Calculated properties

a-HfO2 surface covered with fluorine at 6.7 atoms/nm², reaction MoO2Cl2 → MoO2Cl* + Cl* at a full inhibitor layer of butanethiol (bound by BuSH + F* → C4H9S* + HF; 4.2 per nm²), 1.19 nm² cell by r²SCAN+rVV10 (remark: not checked against measurements; one patch of a glass that a learned potential made; other bonds change too; the slab has a lower form) → final-state energy with products adsorbed, relative to reactants at infinite separation -0.30 eV
clean TiN (100) facet, reaction [C4H9S]* + AlH3(NMe3) → H* + [C4H9S]AlH2(NMe3) (AlH3(NMe3) = trihydrido(trimethylamine)aluminium) at a full inhibitor layer of butanethiol (bound by BuSH → C4H9S* + ½ H2; 5.6 per nm²), 1.78 nm² cell by rev-vdW-DF2//r²SCAN+rVV10 (remark: not checked against measurements; other bonds change too; the reference layer relaxed to a lower form) → final-state energy with products adsorbed, relative to reactants at infinite separation 1.09 eV, overall energy change of reaction from isolated reactants to isolated products 0.83 eV
methylated amorphous SiO2 (a model of SiOCH), with 2.8 Si-CH3 and 1.4 OH per nm², carrying the product of O-H* + Mo(PhEt)2 → O-Mo(PhEt)(PhEt·H)*, reaction Mo(PhEt)(PhEt·H)* + H2 → Mo(PhEt·H)(H2)* + PhEt (with the co-reactant's H-H bond parted), 1.45 nm² cell by r²SCAN+rVV10 (remark: not checked against measurements; one patch of a glass that a learned potential made; the precursor's own reaction is doubtful; the slab may have a lower form) → final-state energy with products adsorbed, relative to reactants at infinite separation 0.03 eV, overall energy change of reaction from isolated reactants to isolated products 0.56 eV, energy of desorption of the volatile product 0.53 eV